With rev-vdW-DF2//r²SCAN+rVV10, we obtain for NF3 adsorbed on bare monoclinic HfO2(-111) (coverage 0.76 per nm², intact) (remark: not checked against measurements; at best metastable, as a reacted form is lower in r2SCAN+rVV10) an electronic adsorption energy ΔE_ads, exothermic negative of -0.35 eV. Calculations on SF6 adsorbed on hydroxylated anatase TiO2(001), with 4.7 terminal OH per nm² (coverage 0.78 per nm², intact) with ωB97M-V//r²SCAN+rVV10 (remark: not checked against measurements; the real surface's reconstruction is left out) yield an electronic adsorption energy ΔE_ads, exothermic negative of -0.31 eV. Calculations on indium-doped 4H-SiC (P6_3mc) containing 3.0×10²¹ cm⁻³ of substitutional In_C (6.25% of that sublattice) (r2SCAN cell dimensions of the dopant-free crystal, periodic neutral dopants, h site 4-fold coordinated by Si, local point group 3m, spin-orbit effects excluded) with HSE06 on r²SCAN geometries (remark: not checked against measurements; another form is close in energy, and other methods may prefer it; one dopant per cell can't show mixed charge states) yield a number of delocalized host-band carriers per dopant atom of 0.00. With PBEsol on HSE06 geometries, we obtain for interstitial N next to interstitial O in 4H-SiC (space group P63mc) (4H polytype, charge 0, spin 1/2, about Cs symmetry, nucleus: Si with 4 C at 1.84 to 1.89 Å, 2.67 Å from the atom with the most spin, mean of 2 alike) (remark: this charge is never the stable one; the isotropic part lacks core polarization) an isotropic hyperfine interaction with the ²⁹Si nucleus of -87.6 MHz and a ²⁹Si anisotropic hyperfine parameter b (with A∥ = a + 2b) of -14.2 MHz. With PBE0-D3(BJ)//ωB97X-D3(BJ), we obtain for the gas-phase dissociative electron attachment e⁻ + COF2 → FCO⁻ (much stretched) + F (remark: not checked against measurements) a 0 K thermochemical limit for the reaction of 3.10 eV. Calculations on the gas-phase dissociative electron attachment e⁻ + Sb(OMe)2 → Sb(OMe) + OCH3⁻ with CCSD(T)//ωB97X-D3(BJ) (remark: not checked against measurements) yield a 0 K thermochemical limit for the reaction of 1.36 eV. With rev-vdW-DF2 with HSE06 band edges, we obtain for As substituting for O in cubic dysprosium oxide (μi = μi(pure element) for every species) (remark: the guest's 4f shell is frozen; not checked against measurements) an E_form (EF at midgap) of 7.17 eV and a stable charge state q at midgap EF of 1 e. With r2SCAN, we obtain for Au segregated to the coincidence interface between Cu(111) and Ru(0001) (minimum-energy site, one solute / 0.72 nm², 13:12 surface supercell match, θ = 16.1°, Ru strains -2.7% and -2.7%) (remark: an idealized interface, with no sites tried inside the Ru) a distance between the gold solute and its closest copper neighbor of 2.56 Å, a Q_Bader(Au solute) of -0.58 e and a Voronoi volume of the Au solute of 12.4 Å³.